Calculated properties

We ran ωB97M-V/SMD//B3LYP-D4 on the aqueous cleavage of the Mo-O bond of MoO2(OH)-OMoO2OH (a cluster model of MoO3) by HF2⁻ with NH4⁺ (3 further explicit waters, etchant at 1 mol/L, its parts already together, a path on which the metal first binds the new group) (remark: this method missed its lab check; a lower path may exist; the metal has fewer neighbors than in many solids, so may react far more easily than its film; the metal may hold too few waters; ωB97M-V's barriers on metals are below measured ones; forms with a further bridge, which can be much lower, were left out) and found that its ΔG‡ component at 25 °C from the electronic energy in vacuum is 89.3 kJ/mol, its continuum solvation component of the Gibbs free energy barrier at 25 °C is -28.4 kJ/mol, its contribution of the zero-point energy change to the free energy of activation at 25 °C is -17.4 kJ/mol, its thermal enthalpy term ΔH‡_therm of the Gibbs energy of activation at 25 °C is -1.1 kJ/mol and its −TΔS‡ at 25 °C is -0.2 kJ/mol.

When the aqueous cleavage of the Cd-S bond of Cd(OH)(H2O)2-SH (a cluster model of CdS) by H3PO4 (3 further explicit waters, etchant at 1 mol/L, direct path with no adduct) is calculated with ωB97M-V/SMD//B3LYP-D4 (remark: this method missed its lab check; the metal has fewer neighbors than in many solids, so may react far more easily than its film; the metal may hold too few waters; ωB97M-V's barriers on metals are below measured ones), the ΔG‡ component at 25 °C from the electronic energy in vacuum is 92.1 kJ/mol, the continuum solvation component of the Gibbs free energy barrier at 25 °C is -30.1 kJ/mol, the contribution of the zero-point energy change to the free energy of activation at 25 °C is -10.1 kJ/mol, the thermal enthalpy term ΔH‡_therm of the Gibbs energy of activation at 25 °C is 3.0 kJ/mol and the −TΔS‡ at 25 °C is -6.5 kJ/mol.

When the aqueous cleavage of the Al-N bond of Al(OH)2(H2O)-NHAl(OH)2(H2O) (a cluster model of AlN) by NH2OH (by its O) (3 additional explicit water molecules, 1 M etchant, pathway in which the metal first binds the incoming group) is calculated with ωB97M-V/SMD//B3LYP-D4 (remark: this method missed its lab check; the metal has fewer neighbors than in many solids, so may react far more easily than its film; the metal may hold too few waters; ωB97M-V's barriers on metals are below measured ones; forms with a further bridge, which can be much lower, were left out), the ΔG‡ component at 25 °C from the electronic energy in vacuum is 56.9 kJ/mol, the continuum solvation component of the Gibbs free energy barrier at 25 °C is -3.4 kJ/mol, the contribution of the zero-point energy change to the free energy of activation at 25 °C is 0.0 kJ/mol, the thermal enthalpy term ΔH‡_therm of the Gibbs energy of activation at 25 °C is -4.0 kJ/mol and the −TΔS‡ at 25 °C is 10.2 kJ/mol.

We ran ωB97M-V/SMD//B3LYP-D4 on water attack on the SiN_x model cluster SiF3-N(SiH3)2 in the aqueous phase with rupture of the Si–N bond (model with 6 extra explicit waters, reacting associatively in pure water) (remark: this method missed its lab check; the vibrations don't confirm a saddle; ωB97M-V's Si-N barriers are far below those from measured etch rates) and found that its ΔG‡ component at 25 °C from the electronic energy in vacuum is -8.9 kJ/mol, its continuum solvation component of the Gibbs free energy barrier at 25 °C is -13.9 kJ/mol, its contribution of the zero-point energy change to the free energy of activation at 25 °C is 6.9 kJ/mol, its thermal enthalpy term ΔH‡_therm of the Gibbs energy of activation at 25 °C is 0.6 kJ/mol and its −TΔS‡ at 25 °C is 48.7 kJ/mol.

We ran ωB97M-V/SMD//B3LYP-D4 on Ge–Ge bond scission in GeH(GeH3)2-GeH3 (Ge cluster model) by aqueous HF2⁻ in the presence of NH4⁺ (3 more waters included explicitly, 1 mol dm⁻³ etchant with its components already associated, proceeds directly with no adduct) (remark: this method missed its lab check; rough, as its top isn't a saddle; ωB97M-V's barriers for Ge and SiGe are far above those from measured etch rates) and found that its ΔG‡ component at 25 °C from the electronic energy in vacuum is 176.7 kJ/mol, its continuum solvation component of the Gibbs free energy barrier at 25 °C is -65.4 kJ/mol, its contribution of the zero-point energy change to the free energy of activation at 25 °C is -2.5 kJ/mol, its thermal enthalpy term ΔH‡_therm of the Gibbs energy of activation at 25 °C is 3.5 kJ/mol and its −TΔS‡ at 25 °C is 44.3 kJ/mol.

We ran ωB97M-V/SMD//B3LYP-D4 on the aqueous oxidation of the Ge-Ge bond of Ge(GeH3)(OH)2-GeH3 (a cluster model of germanium) by peracetic acid (3 further explicit waters, etchant at 1 mol/L, multistep oxidation) (remark: this method missed its lab check; B3LYP-D4 and ωB97M-V disagree, so the saddle may be misplaced; probably too high, as this functional overestimates saddles with a long O-O bond; ωB97M-V's barriers for Ge and SiGe are far above those from measured etch rates) and found that its ΔG‡ component at 25 °C from the electronic energy in vacuum is 40.2 kJ/mol, its continuum solvation component of the Gibbs free energy barrier at 25 °C is 1.0 kJ/mol, its contribution of the zero-point energy change to the free energy of activation at 25 °C is 5.4 kJ/mol, its thermal enthalpy term ΔH‡_therm of the Gibbs energy of activation at 25 °C is 0.4 kJ/mol and its −TΔS‡ at 25 °C is 55.5 kJ/mol.

When the aqueous cleavage of the Hf-O bond of Hf(OH)F2-OHf(OH)3 (a cluster model of HfO2) by F⁻ (3 further explicit waters, etchant at 1 mol/L, a path on which the metal first binds the new group) is calculated with ωB97M-V/SMD//B3LYP-D4 (remark: this method missed its lab check; the metal has fewer neighbors than in many solids, so may react far more easily than its film; the metal may hold too few waters; ωB97M-V's barriers on metals are below measured ones; forms with a further bridge, which can be much lower, were left out), the ΔG‡ component at 25 °C from the electronic energy in vacuum is 60.6 kJ/mol, the continuum solvation component of the Gibbs free energy barrier at 25 °C is 6.6 kJ/mol, the contribution of the zero-point energy change to the free energy of activation at 25 °C is 2.6 kJ/mol, the thermal enthalpy term ΔH‡_therm of the Gibbs energy of activation at 25 °C is -2.0 kJ/mol and the −TΔS‡ at 25 °C is 4.0 kJ/mol.

When the breaking of the Ta-O bond in a cluster model of Ta2O5, TaO(OH)2-OTaO(OH)2, by aqueous H2O2 along a pathway that preserves the latter's O-O bond (3 additional explicit water molecules, 1 M etchant, pathway in which the metal first binds the incoming group) is calculated with ωB97M-V/SMD//B3LYP-D4 (remark: this method missed its lab check; the metal has fewer neighbors than in many solids, so may react far more easily than its film; the metal may hold too few waters; ωB97M-V's barriers on metals are below measured ones; forms with a further bridge, which can be much lower, were left out), the ΔG‡ component at 25 °C from the electronic energy in vacuum is 93.8 kJ/mol, the continuum solvation component of the Gibbs free energy barrier at 25 °C is -13.2 kJ/mol, the contribution of the zero-point energy change to the free energy of activation at 25 °C is -7.4 kJ/mol, the thermal enthalpy term ΔH‡_therm of the Gibbs energy of activation at 25 °C is -2.2 kJ/mol and the −TΔS‡ at 25 °C is 3.6 kJ/mol.

When Si nitride Si-N bond cleavage by HF2⁻ (Si(OH)3-NH2 cluster, aqueous phase) (extra explicit waters: 6, etchant: 1 M, mechanism: associative) is calculated with ωB97M-V/SMD//B3LYP-D4 (remark: this method missed its lab check; ωB97M-V's Si-N barriers are far below those from measured etch rates), the ΔG‡ component at 25 °C from the electronic energy in vacuum is 14.0 kJ/mol, the continuum solvation component of the Gibbs free energy barrier at 25 °C is -59.7 kJ/mol, the contribution of the zero-point energy change to the free energy of activation at 25 °C is 17.1 kJ/mol, the thermal enthalpy term ΔH‡_therm of the Gibbs energy of activation at 25 °C is -1.0 kJ/mol and the −TΔS‡ at 25 °C is 53.5 kJ/mol.

When the aqueous NbO(OH)2-ONbO(OH)2 + F⁻ reaction (Nb–O cleavage, Nb2O5 cluster model) (3 additional explicit water molecules, 1 M etchant, pathway in which the metal first binds the incoming group) is calculated with ωB97M-V/SMD//B3LYP-D4 (remark: this method missed its lab check; rough, as its top isn't a saddle; the metal has fewer neighbors than in many solids, so may react far more easily than its film; the metal may hold too few waters; ωB97M-V's barriers on metals are below measured ones; forms with a further bridge, which can be much lower, were left out), the ΔG‡ component at 25 °C from the electronic energy in vacuum is 104.4 kJ/mol, the continuum solvation component of the Gibbs free energy barrier at 25 °C is -60.8 kJ/mol, the contribution of the zero-point energy change to the free energy of activation at 25 °C is -2.3 kJ/mol, the thermal enthalpy term ΔH‡_therm of the Gibbs energy of activation at 25 °C is -2.5 kJ/mol and the −TΔS‡ at 25 °C is 4.2 kJ/mol.

We ran ωB97M-V/SMD//B3LYP-D4 on the aqueous cleavage of the Si-N bond of Si(NH2)(OH)2-N(SiH3)2 (a cluster model of silicon nitride) by OH⁻ with N(CH3)4⁺ (3 further explicit waters, etchant at 1 mol/L, its parts already together, associative path) (remark: this method missed its lab check; ωB97M-V's Si-N barriers are far below those from measured etch rates) and found that its ΔG‡ component at 25 °C from the electronic energy in vacuum is 43.6 kJ/mol, its continuum solvation component of the Gibbs free energy barrier at 25 °C is 11.8 kJ/mol, its contribution of the zero-point energy change to the free energy of activation at 25 °C is -3.2 kJ/mol, its thermal enthalpy term ΔH‡_therm of the Gibbs energy of activation at 25 °C is -2.7 kJ/mol and its −TΔS‡ at 25 °C is 7.6 kJ/mol.

When the aqueous Si(OH)3-Ge(SiH3)3 + F⁻ reaction (Si–Ge cleavage, SiGe cluster model) (extra explicit waters: 3, etchant: 1 M, mechanism: associative) is calculated with ωB97M-V/SMD//B3LYP-D4 (remark: this method missed its lab check; ωB97M-V's barriers for Ge and SiGe are far above those from measured etch rates), the ΔG‡ component at 25 °C from the electronic energy in vacuum is -131.6 kJ/mol, the continuum solvation component of the Gibbs free energy barrier at 25 °C is 86.2 kJ/mol, the contribution of the zero-point energy change to the free energy of activation at 25 °C is 17.4 kJ/mol, the thermal enthalpy term ΔH‡_therm of the Gibbs energy of activation at 25 °C is -5.9 kJ/mol and the −TΔS‡ at 25 °C is 70.9 kJ/mol.

When nucleophilic cleavage of the Si–O bond in Si(OH)3-OH by aqueous F⁻ (extra explicit waters: 6, etchant: 1 M, mechanism: associative) is calculated with ωB97M-V/SMD//B3LYP-D4 (remark: this method missed its lab check), the ΔG‡ component at 25 °C from the electronic energy in vacuum is -19.5 kJ/mol, the continuum solvation component of the Gibbs free energy barrier at 25 °C is 32.0 kJ/mol, the contribution of the zero-point energy change to the free energy of activation at 25 °C is 2.7 kJ/mol, the thermal enthalpy term ΔH‡_therm of the Gibbs energy of activation at 25 °C is -0.7 kJ/mol and the −TΔS‡ at 25 °C is 51.0 kJ/mol.

We ran ωB97M-V/SMD//B3LYP-D4 on water-induced Zr–N bond breaking at an oxidized zirconium nitride surface under aqueous conditions (cluster model: ZrF3-NHZr(OH)3) (microsolvated by 3 additional waters, hydrolysis in pure water) (remark: this method missed its lab check; the metal has fewer neighbors than in many solids, so may react far more easily than its film; the metal may hold too few waters; ωB97M-V's barriers on metals are below measured ones; forms with a further bridge, which can be much lower, were left out) and found that its ΔG‡ component at 25 °C from the electronic energy in vacuum is 60.8 kJ/mol, its continuum solvation component of the Gibbs free energy barrier at 25 °C is 5.0 kJ/mol, its contribution of the zero-point energy change to the free energy of activation at 25 °C is -6.7 kJ/mol, its thermal enthalpy term ΔH‡_therm of the Gibbs energy of activation at 25 °C is 0.5 kJ/mol and its −TΔS‡ at 25 °C is -1.4 kJ/mol.

When the aqueous HfF3-OHf(OH)3 + F⁻ reaction (Hf–O cleavage, HfO2 cluster model) (3 additional explicit water molecules, 1 M etchant, pathway in which the metal first binds the incoming group) is calculated with ωB97M-V/SMD//B3LYP-D4 (remark: this method missed its lab check; the metal has fewer neighbors than in many solids, so may react far more easily than its film; the metal may hold too few waters; ωB97M-V's barriers on metals are below measured ones; forms with a further bridge, which can be much lower, were left out), the ΔG‡ component at 25 °C from the electronic energy in vacuum is 43.5 kJ/mol, the continuum solvation component of the Gibbs free energy barrier at 25 °C is 31.6 kJ/mol, the contribution of the zero-point energy change to the free energy of activation at 25 °C is -2.0 kJ/mol, the thermal enthalpy term ΔH‡_therm of the Gibbs energy of activation at 25 °C is -0.3 kJ/mol and the −TΔS‡ at 25 °C is -0.9 kJ/mol.

We ran ωB97M-V/SMD//B3LYP-D4 on the aqueous cleavage of the Sn-O bond of Sn(OH)3-OSn(OH)3 (a cluster model of SnO2) by HF2⁻ (4 further explicit waters, etchant at 1 mol/L, a path on which the metal first binds the new group) (remark: this method missed its lab check; the metal has fewer neighbors than in many solids, so may react far more easily than its film; the metal may hold too few waters; ωB97M-V's barriers on metals are below measured ones; forms with a further bridge, which can be much lower, were left out) and found that its ΔG‡ component at 25 °C from the electronic energy in vacuum is 14.0 kJ/mol, its continuum solvation component of the Gibbs free energy barrier at 25 °C is 40.2 kJ/mol, its contribution of the zero-point energy change to the free energy of activation at 25 °C is -0.3 kJ/mol, its thermal enthalpy term ΔH‡_therm of the Gibbs energy of activation at 25 °C is -0.1 kJ/mol and its −TΔS‡ at 25 °C is -1.6 kJ/mol.